Q: What does r2SCAN give for neutral bismuth on the lanthanum site (Bi_La) in BaLaNiBiO₆ (Cm) (40-site supercell, all Δμ = 0 relative to the elemental phases)?
A: The energy of formation is 6.38 eV.

Task: estimate the PBEsol result for a neutral sulfur-site vacancy (V_S) in HfSnS₂ (R3̄m) (36-site supercell, all Δμ = 0 relative to the elemental phases).
Answer: energy of formation 3.68 eV

Q: What does r2SCAN give for a neutral arsenic-site vacancy (V_As) in Sc₂AsSe (P4/mmm) (32-site supercell, all Δμ = 0 relative to the elemental phases)?
A: The energy of formation is 3.76 eV.

Task: estimate the r2SCAN-L result for a neutral phosphorus-site vacancy (V_P) (site 3 of 4) in Au₄InP₁₀ (R3m) (30-site supercell, all Δμ = 0 relative to the elemental phases) (remark: doubtful: it includes the strain energy of another functional's geometry).
Answer: energy of formation 0.97 eV

Task: estimate the r2SCAN+SOC result for a neutral copper-site vacancy (V_Cu) in Ag₅CuSn₂ (Fmm2) (32-site supercell, all Δμ = 0 relative to the elemental phases) (remark: doubtful: it includes the strain energy of another functional's geometry).
Answer: energy of formation 0.09 eV

Q: What does PET-OMat-S (machine-learned potential) give for a neutral mercury-site vacancy (V_Hg) (site 2 of 2) in HgZn₂S₃ (R3) (24-site supercell, all Δμ = 0 relative to the elemental phases)?
A: The energy of formation is 2.53 eV.

Task: estimate the r2SCAN+SOC result for a neutral silver-site vacancy (V_Ag) in SrY₂Ag₂Al₇ (C2/m) (36-site supercell, all Δμ = 0 relative to the elemental phases) (remark: doubtful: it includes the strain energy of another functional's geometry).
Answer: energy of formation 0.99 eV

Task: estimate the AM05 result for a neutral aluminum-site vacancy (V_Al) (site 5 of 6) in Al₆PAs₃Sb₂ (P3m1) (48-site supercell, all Δμ = 0 relative to the elemental phases) (remark: doubtful: it includes the strain energy of another functional's geometry).
Answer: energy of formation 2.79 eV

Task: estimate the PBEsol result for a neutral tantalum-site vacancy (V_Ta) (next to 12 Co and 4 Ta) in Ta₃WCo₈ (P3m1) (36-site supercell, all Δμ = 0 relative to the elemental phases).
Answer: energy of formation 3.04 eV

Q: What does r2SCAN give for a neutral magnesium-site vacancy (V_Mg) in Mg₂Sc₂Au₂AgZn (P4̄m2) (32-site supercell, all Δμ = 0 relative to the elemental phases)?
A: The energy of formation is 1.80 eV.

Task: estimate the BEEF-vdW result for neutral zinc on the aluminum site (Zn_Al) in Y₂ZnAl (Amm2) (24-site supercell, all Δμ = 0 relative to the elemental phases) (remark: doubtful: it includes the strain energy of another functional's geometry).
Answer: energy of formation 0.20 eV

Task: estimate the LDA result for a neutral iridium-site vacancy (V_Ir) (site 3 of 3) in Sr₂Ir₄InSb₃ (P4̄m2) (40-site supercell, all Δμ = 0 relative to the elemental phases) (remark: doubtful: it includes the strain energy of another functional's geometry).
Answer: energy of formation 0.18 eV

Q: What does r2SCAN give for neutral hydrogen in an interstitial position (Hᵢ) in LaIrGe (P6₃/mmc) (24-site supercell, all Δμ = 0 relative to the elemental phases)?
A: The energy of formation is -0.29 eV.

Q: What does PET-OMat-S (machine-learned potential) give for neutral palladium on the silicon site (Pd_Si) (5-fold site) in ZrPd₂Si₂ (Cmc2₁) (30-site supercell, all Δμ = 0 relative to the elemental phases)?
A: The energy of formation is 1.42 eV.

Q: What does PBEsol give for a neutral platinum-site vacancy (V_Pt) (site 4 of 4) in ZrTi₂Pt₉ (P4/mmm) (24-site supercell, all Δμ = 0 relative to the elemental phases)?
A: The energy of formation is 2.11 eV.

Task: estimate the r2SCAN result for neutral sulfur on the tin site (S_Sn) in Cu₂ZnSnS₄ (P4̄2c) (32-site supercell, all Δμ = 0 relative to the elemental phases).
Answer: energy of formation 3.37 eV

Q: What does HSE06 give for a neutral molybdenum-site vacancy (v_Mo) in TaVMoC₂ (R3m) (35-site supercell, all Δμ = 0 relative to the elemental phases) (remark: doubtful: it includes the strain energy of another functional's geometry)?
A: The energy of formation is 2.98 eV.

Task: estimate the HSE06 result for neutral fluorine in an interstitial position (Fᵢ) in CsZnInCl₆ (P312) (27-site supercell, all Δμ = 0 relative to the elemental phases) (remark: doubtful: it includes the strain energy of another functional's geometry).
Answer: energy of formation -0.91 eV

Task: estimate the PBEsol result for a neutral germanium-site vacancy (V_Ge) (next to 4 Si) in ordered Si₀.₅Ge₀.₂Sn₀.₃ (Imm2) (30-site supercell, all Δμ = 0 relative to the elemental phases).
Answer: energy of formation 3.19 eV

Task: estimate the MACE-MPA-0 (machine-learned potential) result for a neutral platinum-site vacancy (V_Pt) (site 4 of 5) in TiFePt₁₄ (P4/mmm) (32-site supercell, all Δμ = 0 relative to the elemental phases).
Answer: energy of formation 1.37 eV

Task: estimate the HSE06 result for neutral antimony on the phosphorus site (Sb_P) in Sc₆AsP₂Sb₃ (C2/m) (36-site supercell, all Δμ = 0 relative to the elemental phases) (remark: doubtful: it includes the strain energy of another functional's geometry).
Answer: energy of formation 1.27 eV

Q: What does mBEEF give for a neutral zirconium-site vacancy (V_Zr) (site 5 of 5) in ScZr₁₂Al₃ (P4/mmm) (32-site supercell, all Δμ = 0 relative to the elemental phases) (remark: doubtful: it includes the strain energy of another functional's geometry)?
A: The energy of formation is 2.38 eV.

Q: What does OFR2 give for a neutral indium-site vacancy (V_In) (site 5 of 6) in In₆GaAlP₈ (R3m) (48-site supercell, all Δμ = 0 relative to the elemental phases) (remark: doubtful: it includes the strain energy of another functional's geometry)?
A: The energy of formation is 4.30 eV.

Task: estimate the r2SCAN result for a neutral native gallium interstitial (Gaᵢ) in Ca₂Au₄AgGa₃ (P4̄m2) (30-site supercell, all Δμ = 0 relative to the elemental phases).
Answer: energy of formation 0.74 eV

Q: What does r2SCAN+D4 give for a neutral native arsenic interstitial (Asᵢ) in Al₂AsBi (I4̄2d) (32-site supercell, all Δμ = 0 relative to the elemental phases) (remark: doubtful: it includes the strain energy of another functional's geometry)?
A: The energy of formation is 2.49 eV.

Task: estimate the MACE-MPA-0 (machine-learned potential) result for a neutral aluminum-site vacancy (V_Al) (site 2 of 3) in Zr₂CoAl₈ (P4/mmm) (33-site supercell, all Δμ = 0 relative to the elemental phases).
Answer: energy of formation 1.69 eV

Task: estimate the r2SCAN result for a neutral native zinc interstitial (Znᵢ) in Sr₄Zn (I4/mmm) (in the zinc-rich limit, using a cell of 25 atoms).
Answer: energy of formation 0.09 eV

Task: estimate the r2SCAN result for neutral scandium on the cobalt site (Sc_Co) in Sc₅Co₂Ag (Fmmm) (32-site supercell, all Δμ = 0 relative to the elemental phases).
Answer: energy of formation 1.84 eV

Q: What does rSCAN give for a neutral strontium-site vacancy (V_Sr) in SrAgAl₆ (P4/mmm) (32-site supercell, all Δμ = 0 relative to the elemental phases) (remark: doubtful: it includes the strain energy of another functional's geometry)?
A: The energy of formation is 2.95 eV.

Task: estimate the PET-OMat-S+D3(BJ) (machine-learned potential) result for neutral silver on the scandium site (Ag_Sc) in Cs₂ScAgF₆ (Fm3̄m) (40-site supercell, all Δμ = 0 relative to the elemental phases).
Answer: energy of formation 10.82 eV

Task: estimate the r2SCAN result for a neutral platinum-site vacancy (v_Pt) (site 2 of 5) in VCoPt₁₄ (P4/mmm) (32-site supercell, all Δμ = 0 relative to the elemental phases).
Answer: energy of formation 0.86 eV

Q: What does PBEsol give for a neutral silver-site vacancy (V_Ag) in Mo₄Pt₃Ag (Cmm2) (32-site supercell, all Δμ = 0 relative to the elemental phases)?
A: The energy of formation is 1.31 eV.